DFT results

Calculations on a substitutional lanthanum impurity at the hafnium site in ordered Hf0.5Zr0.5O2 [Pc, no. 7] (spin state with total moment 2 μB for defect charge +1 and 1 μB for defect charge 0) with HSE06 + one-dimensional multiphonon theory (remark: the same atoms are lower as another defect; the host also self-traps holes; from an extrapolated curve; near or past the s-wave limit, so it only shows fast capture; such values missed their lab check badly, and real capture can be far faster) yield a direct multiphonon-emission cross section for valence-band hole capture at 300 K, q = 0 of 6.2e-15 cm², a direct multiphonon-emission cross section for valence-band hole capture at 450 K, q = 0 of 6.7e-15 cm², a C_p (300 K, direct multiphonon capture, defect charge q = 0 before capture) of 4.6e-08 cm³/s and an activation energy of the hole capture cross section near 300 K for charge state 0 of 0.01 eV.

Calculations on a substitutional lanthanum impurity at the molybdenum site in MoN [Pnma, no. 62] (chemical potentials bounded by the elemental phases or spontaneous vacancy formation, competing compounds not considered) with RPBE on r2SCAN geometries (remark: not checked against measurements; the perfect host can distort, which makes this less sure) yield a defect formation energy of dissolved La, Mo-rich chemical potentials, bulk La reference of 1.60 eV and a defect formation energy of dissolved La, N-rich chemical potentials, bulk La reference of 1.16 eV.

With r2SCAN+rVV10, we obtain for SiH2Cl2 on an initially clean TiO2(001) surface, anatase polymorph (non-dissociative adsorption, θ = 0.78 nm⁻²) (remark: partly dissociated, with a bond stretched by over 18%; the real surface's reconstruction is left out; the surface is metastable, as it has a lower form; at best metastable, as a reacted form is lower in r2SCAN+rVV10) a total Bader charge summed over the adsorbate atoms, net of nuclear charge of 0.20 e and a vacuum-level change caused by the adsorbate of 0.51 eV.

Calculations on the intermediate along the H3O⁺-driven acid-hydrolysis pathway for cleaving the In-P linkage of In(OH)2(H2O)-PH2 (cluster model for InP) in aqueous medium (no further explicit waters, etchant at 1 mol/L, hydrolysis; at this point: with the bond whole and no new group other than water on the metal) with B3LYP-D4/C-PCM yield an internuclear distance of the scissile In–P bond to the leaving group of 2.607 Å.

With r2SCAN+rVV10, we obtain for an unsupported 6-cation-layer (100) slab cleaved from ferroelectric o-Hf0.5Zr0.5O2 (Pca21) (polar c axis, alternate Hf and Zr layers, 1 × 2 in-plane cell, bare surfaces, 1 Ba-for-Hf substitution and 1 O vacancy per 51 Å² cell, dopants in the outermost cation plane at the face that had the lower vacuum level before doping) (remark: not checked against measurements) a layer-resolved mean bond-vector change on doping, cation layer 1 from the higher-E_vac face of the pristine film of 0.01 Å, a layer-resolved mean bond-vector change on doping, cation layer 2 from the higher-E_vac face of the pristine film of 0.01 Å, a layer-resolved mean bond-vector change on doping, cation layer 3 from the higher-E_vac face of the pristine film of 0.02 Å, a layer-resolved mean bond-vector change on doping, cation layer 4 from the higher-E_vac face of the pristine film of 0.06 Å, a layer-resolved mean bond-vector change on doping, cation layer 5 from the higher-E_vac face of the pristine film of 0.25 Å and a layer-resolved mean bond-vector change on doping, cation layer 6 from the higher-E_vac face of the pristine film of 0.69 Å.

With LAK on r2SCAN geometries, we obtain for a Ga atom (bonded to 6 O; to 5 O without the defect; 2.70 Å from the defect) at an O vacancy holding two H (charge +2; as one H on metal and a hydroxyl; the missing O was bonded to 2 Ga and 1 Zn; nearest metals Ga at 1.7 Å, Zn at 2.0 Å, Ga at 2.5 Å, Zn at 2.9 Å and Ga at 3.1 Å) in a-GaZnO (Ga:Zn = 2:1) (remark: such values missed their lab check; a learned potential made the glass; includes a lasting rearrangement of the glass) a ⁷¹Ga C_Q of -12.5 MHz.

Calculations on an isolated Au adatom at the A-type step (square microfacet) of Os(0001) with RPBE (remark: the same calculation in r2SCAN+rVV10 missed its lab check on barriers) yield a terrace migration energy for hopping, upper terrace of 0.121 eV, a ledge diffusion barrier, hopping at the foot of the step of 0.420 eV, a barrier for adatom descent by rolling over the step edge, from the upper-edge site of 0.045 eV and a Schwoebel barrier for hopping over the step edge (descent saddle less terrace saddle) of -0.303 eV.

With r2SCAN+rVV10, we obtain for a 5-atom nickel cluster adsorbed on the α-cristobalite SiO2(101) surface bearing 2.4 trimethylsiloxy and 2.4 OH groups per nm² (unreacted with the surface) (remark: this method missed its lab check; may include a change of the surface itself; an atom lies within the surface; rests on an intact structure that is metastable against reacting with the surface; the flat form isn't level) a heaped or upright minus flat-lying energy difference of -1.23 eV.

With ωB97M-V/SMD//B3LYP-D4 with no outer waters, we obtain for the aqueous conversion of [Zn(C2H6O7P2)(H2O)4] (octahedral, singlet, ligand bound by 2 phosphoryl O, protonated at alcohol O and phosphoryl O ×2) to [Zn(C2H6O7P2)(H2O)3] (trigonal bipyramidal, singlet, ligand bound by 2 phosphoryl O, protonated at alcohol O and phosphoryl O ×2) (balanced by liquid water; ligand, in any protonation state: 1-hydroxyethane-1,1-diphosphonate) (remark: not checked against measurements) a ΔG°(25 °C) of 9.3 kJ/mol.

Calculations on Ga2O3 etching by aqueous HF2⁻ plus NH4⁺ (cluster Ga(OH)2(H2O)-OGa(OH)2(H2O), Ga-O bond broken) (1 M pre-complexed etchant, +3 explicit H2O, new metal-ligand bond forms first) with ωB97M-V/C-PCM//B3LYP-D4 (remark: this method missed its lab check; includes the metal's uptake of water; the metal may hold too few waters; forms with a further bridge, which can be much lower, were left out) yield a ΔG‡(TS1) vs. separated reactants (Ga–F formation, 25 °C) of -15.2 kJ/mol, a Gibbs energy change at 25 °C from the separated reactants to the first intermediate (bond uncleaved, metal bearing a new group other than water) of -46.6 kJ/mol and a Gibbs energy change from the separated reactants to transition state 2 (formation of the Ga–F bond accompanied by hydrogen transfer) at 25 °C of -33.6 kJ/mol.

Calculations on a Ga atom (bonded to 5 O; to 4 O without the defect; 3.88 Å from the defect) at an O vacancy holding two H (charge 0; as two H on metals; the missing O was bonded to 3 Ga; nearest metals Ga at 2.1 Å, Ga at 2.3 Å, Ga at 2.9 Å, Zn at 3.0 Å and Ga at 3.2 Å) in amorphous In-Ga-Zn oxide (In:Ga:Zn = 1:4:1) with LAK on r2SCAN geometries (remark: such values missed their lab check; a learned potential made the glass; includes a lasting rearrangement of the glass) yield a ⁷¹Ga C_Q of -17.4 MHz.

Calculations on a surface Ti atom (bonded to 5 N, and to Al of the adsorbate; 0.1 Å below the adsorbate-free surface's top heavy atom) beside the adsorbed product of the step AlEt3 → AlEt2* + Et* on clean (100) surface of TiN (adsorption density 0.86 nm⁻²) with RPBE ΔSCF on r2SCAN+rVV10 geometries (remark: its lab check passed, but had no case like this; the product may have lower forms) yield a binding energy offset of the titanium 2p3/2 photoemission peak from the substrate's own peak of -0.14 eV.